- benzotriazole adsorbed on bare monoclinic WO3(001), coverage 0.92 per nm², intact: r2SCAN+rVV10 deformation energy of the surface 0.27 eV, ΔE_def of the adsorbate 0.06 eV, interaction energy of the deformed adsorbate and surface -1.85 eV, dispersion component of the adsorption energy from the nonlocal correlation functional -0.39 eV